{"formula": "MgCdZn2Te4", "sg": "I-42m", "xc": "HSEsol", "static k value": 9}
{"formula": "EuLu2O4", "sg": "Pnma, No. 62", "xc": "r2SCAN, with HSE06's ε∞", "static k value": 18}
{"formula": "In2S3", "sg": "R-3c, No. 167", "xc": "HSEsol", "static k value": 18, "expt.": "In2S3 (β, I41/amd): static permittivity 13.5 (300 K, n-type)"}
{"formula": "ordered Mg0.25Zn0.75O", "sg": "Cm, No. 8", "xc": "B3LYP", "static k value": 8}
{"formula": "Na2Te2O7", "sg": "Imma, No. 74", "xc": "r2SCANh", "static k value": 11}
{"formula": "Sr2LuRuO6 double perovskite", "xc": "r2SCAN, with HSE06's ε∞", "static k value": 22}
{"formula": "GaSCl", "sg": "Pca2_1, No. 29", "xc": "r2SCAN+rVV10", "static k value": 7}
{"formula": "HgZn2Se3", "sg": "Cc, No. 9", "xc": "r2SCANh", "static k value": 12}